According to r²SCAN, Ge on Y's site in cubic Y2O3 in Ia-3 (charge -1, on the Y site with 6 O at 2.28 Å) has a Bader charge of Y (mean over 3 atoms 3.8 Å from the defect's centre) of 2.20 e, a Bader charge of Y (mean over 2 atoms 3.9 Å from the defect's centre) of 2.20 e and a Bader charge of Y (mean over 2 atoms 4.2 Å from the defect's centre) of 2.19 e. According to r²SCAN with semicore states, a Zn atom (bonded to 5 O at 1.94 to 2.24 Å) in amorphous InGaZnO₄ (sample 6, generated by quenching, no defect introduced) (remark: such values missed their lab check; a learned potential made the glass) has a quadrupole coupling C_Q of ⁶⁷Zn of -19.3 MHz.